{"formula": "gas-phase reaction Ti(allyl)Cl3 → TiCl3 + allyl", "xc": "a collision-limit estimate on r²SCAN-D4//PBE0-D3(BJ)", "remark": "not checked against measurements", "log10 of the upper limit to the high-pressure-limit rate constant (s⁻¹) at 200 °C": -0.9, "log10 of the upper limit to the high-pressure-limit rate constant (s⁻¹) at 300 °C": 2.5, "log10 of the upper limit to the high-pressure-limit rate constant (s⁻¹) at 400 °C": 4.9}
{"formula": "Ru (ruthenium)", "sg": "P63/mmc", "case": "O atom adsorption on the (0001) surface, unreconstructed, with the A step (close-packed, with a square microfacet), on the vicinal (01-19) surface with terraces 10.5 Å wide on average, between A and B steps in turn, one O per 8.1 Å of step, with O in the terrace's middle, in an fcc hollow, bonded to 3 Ru of the terrace", "xc": "PBEsol", "remark": "not checked against measurements; on a coarse k-mesh; may be a saddle", "relative energy ΔE with respect to the preferred site in the middle of the terrace [eV]": 0.45}
{"formula": "monoclinic zirconium dioxide", "sg": "P21/c", "case": "Te_{O}, on the O site with 3 Zr neighbours at a mean 2.09 Å, net spin 1 μB at charge +1 and 0 μB at charge 0", "xc": "HISS", "remark": "it has rearranged away from the named sites; one charge is never the lowest (negative U); the host also self-traps holes; from an extrapolated curve; such barriers missed their lab check, and real ones can be far lower", "classical hole trapping barrier from configuration-coordinate potential energy curves, defect charge 0 before capture [eV]": 1.68}
{"formula": "hydroxylated (101) surface of α-cristobalite SiO2, 4.9 OH nm⁻², all single silanols", "case": "reaction O-Si(nPr)Cl2* + H → O-SiCl2* + C3H8 (ligand's removal by a hydrogen atom; following O-H* + Si(nPr)Cl3 → O-Si(nPr)Cl2* + HCl; the grafted Si is bonded to one O of the surface), 1.63 nm² cell", "xc": "ωB97M-V//r²SCAN+rVV10", "remark": "not checked against measurements", "E_ads before reaction (negative = bound) [eV]": 0.08, "reaction energy ΔE, separated reactants → separated products [eV]": -0.24, "energy change from separated reactants to products still adsorbed on the surface [eV]": -0.49, "energy required to desorb the gaseous product [eV]": 0.24}
{"formula": "amorphous HfO2 with 6.7 OH/nm²", "case": "reaction O-[C3H9Si]* + HfCp(NMe2)3 → O-Hf(C5H5)(NMe2)2* + [C3H9Si]NMe2 (HfCp(NMe2)3 = (cyclopentadienyl)tris(dimethylamido)hafnium) at a full inhibitor layer of (dimethylamino)trimethylsilane (bound by SiMe3(NMe2) + H* → SiC3H9* + C2H7N; 2.5 per nm²), 1.19 nm² cell", "xc": "r²SCAN+rVV10", "remark": "not checked against measurements; one patch of a glass that a learned potential made; other bonds change too", "energy change of reaction from isolated reactants to adsorbed products [eV]": 0.38}
{"formula": "TiN(100) (clean surface)", "case": "bis(ethylcyclopentadienyl)ruthenium adsorbed on a full inhibitor layer of thiophene (bound by thiophene → C4H3S* + ½ H2; 3.9 per nm²), 1.78 nm² cell", "xc": "optB88-vdW//r²SCAN+rVV10", "remark": "not checked against measurements", "energy of molecular adsorption, with negative values meaning bound [eV]": -1.12}
{"formula": "amorphous InGaZnO4", "case": "Zn atom (bonded to 4 O; 3.83 Å from the defect) at an O vacancy (charge +2; the missing O was bonded to 1 In, 1 Ga and 2 Zn; nearest metals Zn at 1.9 Å, Ga at 2.1 Å, Zn at 2.5 Å, In at 3.0 Å and Ga at 3.1 Å)", "xc": "HSE06 on r²SCAN geometries", "remark": "such values missed their lab check; a learned potential made the glass", "C_Q(⁶⁷Zn) [MHz]": 21.7}
{"formula": "rutile germania", "case": "B_{O}", "xc": "HSE06", "nearest-neighbor B-O distance (charge state +1) [Å]": 1.46, "off-centre displacement of the B atom at charge +1 [Å]": 1.95, "nearest-neighbor B-Ge distance (charge state -1) [Å]": 1.94, "off-centre displacement of the B atom at charge -1 [Å]": 0.06}
{"formula": "gas-phase EI fragmentation pathway InCl(OH2) + e⁻ → In(OH2) + Cl⁺ + 2e⁻", "xc": "PBE0-D3(BJ)//ωB97X-D3(BJ)", "remark": "not checked against measurements", "thermochemical reaction threshold ΔE(0 K) [eV]": 17.56}
{"formula": "an interstitial O2 molecule in amorphous In-Zn oxide (In:Zn = 5:1)", "case": "at a site beside a void where it rests at charge 0 as a triplet O2 molecule, with O bonded to no metal, and O bonded to no metal, Fermi level at the conduction band minimum, against O2 gas", "xc": "r2SCAN", "remark": "a learned potential made the glass; not checked against measurements, and a related check on crystals missed; without dispersion; one site in one model", "E_f (q = 0) [eV]": 0.89, "E_f (q = -2) [eV]": 0.27}
{"formula": "AlHBr2 adsorbed on the Al-terminated (110) surface of γ-TiAl", "xc": "detailed balance with unit sticking on r²SCAN+rVV10//rev-vdW-DF2", "remark": "the same calculation in rev-vdW-DF2 missed its lab check on binding energies; the slab's lower magnetic state isn't used", "log10 of the desorption rate constant in s⁻¹ at 200 °C": -6.6, "log10 of the desorption rate constant in s⁻¹ at 300 °C": -2.5, "log10 of the desorption rate constant in s⁻¹ at 400 °C": 0.3}
{"formula": "gaseous InH(iPr)", "case": "name: hydrido(isopropyl)indium", "xc": "ωB97M-V//ωB97X-D3(BJ)", "remark": "not checked against measurements", "adiabatic electron affinity (AEA) [eV]": 1.33}
{"formula": "gaseous SiMe2(NH2)2", "case": "name: diaminodimethylsilane", "xc": "binary-encounter-Bethe (BEB) theory on Hartree-Fock orbitals with an ωB97M-V threshold", "remark": "not checked against measurements", "maximum total electron-impact ionization cross section [Å²]": 14.0, "electron kinetic energy at the ionisation cross-section peak (E_peak) [eV]": 74}
{"formula": "clean Mo(100) surface after uptake of 7.6 F atoms/nm²", "case": "reaction 1/2 F2(g) → F(surface), 0.79 nm² cell", "xc": "rev-vdW-DF2//r²SCAN+rVV10", "remark": "r2SCAN+rVV10 missed its lab check; r2SCAN+rVV10's magnetism here may be an artefact", "mean energy of reaction for building up this coverage from zero [eV]": -4.33, "average ΔE of reaction over the coverage range from 5.1 per nm² to the present coverage [eV]": -4.32}
{"formula": "hydrogen-passivated (2×1) reconstruction of the silicon (001) surface, outside the reaction site", "case": "reaction Si4H10(g) → Si2H5* + Si2H5* (dissociative adsorption) at the two atoms of one dimer (bare Si and bare Si), 2.36 nm² cell", "xc": "transition-state theory on rev-vdW-DF2//r²SCAN+rVV10", "remark": "r2SCAN+rVV10 missed its lab check on barriers; a lower path may exist", "log10 of the rate constant in s⁻¹ from the adsorbed state at 800 °C": 9.5, "log10 of the rate constant in s⁻¹ from the adsorbed state at 1000 °C": 10.2}
{"formula": "an adlayer of SiH on Si-terminated NiSi2(111)", "case": "1.15 nm² cell", "xc": "RPBE//rev-vdW-DF2", "remark": "not checked against measurements; the surface itself rearranges; at best metastable in rev-vdW-DF2", "average formation energy per adsorbate at a coverage of 12.2 nm⁻², relative to gas-phase SiH4 and H2 [eV]": 0.39}